Hf1 Nb1 O6 Pb2 in I4/m was studied in SevenNet-l3i5 (machine-learned potential) (remark: without LO-TO splitting), where its highest-frequency Γ mode without LO–TO splitting equals 709 cm^-1.